* Li2GeTeO6 (R3): r2SCAN+rVV10 heat of formation -1.75 eV atom⁻¹
* dolomite calcium magnesium carbonate (R-3): hybrid DFT (HSE06) heat of formation -2.24 eV atom⁻¹; vs lab value: formation enthalpy = -2329.9 kJ/mol (dolomite, 298.15 K)
* HfPtSi (P4/nmm): DFT (r2SCAN) heat of formation -0.96 eV atom⁻¹
* Li2Mg3Te4 (I-42m), spin-restricted: r2SCAN+rVV10 heat of formation -0.99 eV atom⁻¹
* zinc aluminum selenide (Fd-3m): DFT-PBE heat of formation -0.80 eV atom⁻¹
* MnPO4 (C2/c): r2SCAN+U heat of formation -2.34 eV atom⁻¹
* magnesium metaphosphate (I-42m): DFT-PBE heat of formation -2.35 eV atom⁻¹
* Mn2FeF6 (C2/m): r2SCAN+U heat of formation -2.79 eV atom⁻¹
* Tl3Cu2Br5 (R32): r2SCAN+rVV10 heat of formation -0.66 eV atom⁻¹
* SrCd2I6 (P-3m1): r2SCAN+rVV10 heat of formation -1.09 eV atom⁻¹
* FeGeF8 (Pmn21): r2SCAN+U+rVV10 heat of formation -2.28 eV atom⁻¹
* TaRh3H (Pm-3m): DFT (r2SCAN) heat of formation -0.51 eV atom⁻¹
* K3MoO3 (R-3): DFT (r2SCAN) heat of formation -1.73 eV atom⁻¹
* ZnAc2O2Br4 (P-4m2): DFT (r2SCAN) heat of formation -2.52 eV atom⁻¹
* SrGeTe3 (R-3): r2SCAN+rVV10 heat of formation -0.66 eV atom⁻¹
* LiCaGeSe3 (P-31m): HSEsol heat of formation -1.24 eV atom⁻¹
* Ni3BiSbS2 (R-3m): DFT (r2SCAN) heat of formation -0.29 eV atom⁻¹
* Ca4IrO6 (R-3c): hybrid DFT (HSE06) heat of formation -2.41 eV atom⁻¹
* Te7SCl2 (Cm): r2SCAN+D4 heat of formation -0.13 eV atom⁻¹
* CaTaF7 (Imm2): hybrid DFT (HSE06) heat of formation -3.65 eV atom⁻¹
* AgSbTe2 (R-3m): r2SCAN+rVV10 heat of formation -0.10 eV atom⁻¹; vs lab value: AgSbTe2 (Fm-3m): formation enthalpy = -44.5 kJ/mol (298 K, EMF)
* Ta2Co5Ir (P4/mmm): DFT (r2SCAN) heat of formation -0.19 eV atom⁻¹
* RbFe(OH)F3 (Pnma): DFT (r2SCAN) heat of formation -2.32 eV atom⁻¹
* pyrite-type PtBi2 (Pa-3): DFT (r2SCAN) heat of formation -0.27 eV atom⁻¹
* Rb4MnSe3 (Cc): DFT (r2SCAN) heat of formation -1.14 eV atom⁻¹
* chalcopyrite lithium indium telluride: DFT (r2SCAN) heat of formation -0.78 eV atom⁻¹
* SrAl2ThO6 (P4/mmm): DFT (r2SCAN) heat of formation -3.56 eV atom⁻¹
* NaGaGeAs2 (P63mc): DFT (r2SCAN) heat of formation -0.41 eV atom⁻¹
* zincblende cobalt(II) oxide: r2SCAN+U heat of formation -1.23 eV atom⁻¹; vs lab value: CoO (cubic, Fm-3m): formation enthalpy = -237.9 kJ/mol (298.15 K)
* CsBi (P21/c): DFT-PBE heat of formation -0.40 eV atom⁻¹
* lithium cyanate (R3m): DFT (r2SCAN) heat of formation -1.07 eV atom⁻¹
* FePd6Al (Fm-3m): DFT (r2SCAN) heat of formation -0.38 eV atom⁻¹